## Al3Ga2As2Sb3 (R3m), pressurized to 1.5 GPa
HSE06 results
remark: without LO-TO splitting
highest zone-center phonon frequency: 355 cm⁻¹

## SnCoAu2S4 (I-42m)
r²SCAN results
formation energy: -0.11 eV per atom

## CoFe3Nb2 (R-3m)
PBEsol results
lowest optical phonon at the zone centre (negative if imaginary): 83.53 cm⁻¹

## CuV5 (Cmmm)
HSE06 results
density of states within about 0.2 eV of the Fermi level: 0.684 states/eV per atom